MnI2 (P42/nmc, No. 137) / r²SCAN+rVV10 / largest atomic moment 4.38 μB / magnetisation 0.00 T / lead of parallel spins over the best other order -64 meV per magnetic atom [measured: MnI2 (hexagonal, P-3m1): ordered moment 4.6 μB (for Mn, neutron diffraction)]
Mn4KO8 (C2/m, No. 12) / DFT-HSE06 / calculated least direct gap 2.51 eV / density 3.42 g/cm³
V2NaKN4 (Pmma, No. 51) / r²SCAN+rVV10 / bulk modulus 87 GPa
AlSi2O5(OH) (P1) / r²SCAN+D4 / magnetic moment 0.00 μB/atom
SrTa2O9B2 (R32, No. 155) / DFT-r2SCAN / magnetic moment 0.00 μB/atom
VO (Pm-3m, No. 221), no spin / DFT-PBE / density 5.55 g/cm³ / cohesive energy 6.24 eV/atom / states at Fermi level 0.64 per eV per atom [measured: VO (cubic, Fm-3m): cohesive energy 6.1555 eV per atom (0 K); VO (rock-salt, Fm-3m): density 5.758 g/cm³ (287 K)]
Sn2P2Se6 (Pc, No. 7) / r²SCAN+rVV10 / density 4.90 g/cm³ / energy above competing phases 9 meV/atom / cohesive energy 3.32 eV/atom [measured: Sn2P2Se6 (phase not stated): density 5.11 g/cm³ (monoclinic)]
K2InBi (Ibca) / DFT-r2SCAN / magnetic moment 0.00 μB/atom
ErSCl (Pmmn, No. 59) / DFT-PBE / formation energy -2.22 eV/atom
Sn2Ni2La (P21/m, No. 11), no spin / DFT-r2SCAN / volume 20.3 Å³/atom
VNiCl6 (R3, No. 146) / r²SCAN+U / volume 23.9 Å³/atom
CsP2N3F2 (P31m, No. 157) / r²SCAN+rVV10 / density 3.74 g/cm³ / energy above competing phases -26 meV/atom / cohesive energy 4.58 eV/atom